First-principles data

crystal  space group  method  formation energy [eV per atom]
LiBiTe2  R-3m  DFT (PBEsol)  -0.5